PBEsol on HSE06 geometries gives a substitutional Mg impurity at the Zr site adjacent to a vacant O site in monoclinic zirconia (charge +1, spin 1/2, on the O site with 3 Zr at a mean 2.09 Å, about C1 symmetry, nucleus: Zr with 7 O at 2.04 to 2.28 Å, 4.64 Å from the atom with the most spin) (remark: this charge is never the stable one; the isotropic part lacks core polarization) a ⁹¹Zr dipolar hyperfine term T (A∥ = a_iso + 2T) of -1.44 MHz.
PBEsol on HSE06 geometries predicts that Al on Hf's site next to La on Hf's site in HfZrO4 in Pc (polar orthorhombic phase, Hf and Zr in alternate (001) planes, charge -1, spin 1/2, about C1 symmetry, nucleus: Zr with 7 O at 2.02 to 2.28 Å, 2.28 Å from the atom with the most spin) (remark: this charge is never the stable one; the isotropic part lacks core polarization) has a ⁹¹Zr dipolar hyperfine term T (A∥ = a_iso + 2T) of 0.30 MHz.
hybrid DFT (HSE06) gives a substitutional Al impurity at the Si site adjacent to a substitutional N impurity at the O site in zircon (ZrSiO₄) (charge +3, spin 1/2, about C1 symmetry, nucleus: Zr with 8 O at 2.02 to 2.44 Å, 3.31 Å from the atom with the most spin) (remark: the isotropic part lacks core polarization) a ⁹¹Zr dipolar hyperfine term T (A∥ = a_iso + 2T) of -3.18 MHz.
hybrid DFT (HSE06) gives a substitutional Zr impurity at the Hf site adjacent to H at an interstitial site in monoclinic hafnium oxide in P2₁/c, #14 (charge 0, spin 1/2, about C1 symmetry, nucleus: Zr with 7 O at 2.14 to 2.25 Å and 1 H at 2.34 Å, part of the defect and with the most spin) (remark: hardly checked against measurements for such a metal; this charge is never the stable one; the orbital term is left out, and may be large; the isotropic part lacks core polarization) a ⁹¹Zr dipolar hyperfine term T (A∥ = a_iso + 2T) of -14.5 MHz.
hybrid DFT (HSE06) predicts that a substitutional Zr impurity at the Si site adjacent to Cu at an interstitial site in α-quartz silica in P3₂21, #154 (charge 0, spin 1/2, about C1 symmetry, nucleus: Zr with 4 O at 1.93 to 2.00 Å and 1 Cu at 2.61 Å, part of the defect, 2.61 Å from the atom with the most spin) (remark: hardly checked against measurements for such a metal; this charge is never the stable one; the isotropic part lacks core polarization) has a ⁹¹Zr dipolar hyperfine term T (A∥ = a_iso + 2T) of -11.4 MHz.
hybrid DFT (HSE06) gives a substitutional Zr impurity at the In site adjacent to a vacant In site in bixbyite indium oxide (charge -1, spin 1/2, on the In site with 6 O at a mean 2.18 Å and the In site with 6 O at a mean 2.19 Å, about C1 symmetry, nucleus: Zr with 6 O at 1.97 to 2.26 Å, part of the defect, 5.37 Å from the atom with the most spin) (remark: this charge is never the stable one; the isotropic part lacks core polarization) a ⁹¹Zr dipolar hyperfine term T (A∥ = a_iso + 2T) of -0.04 MHz.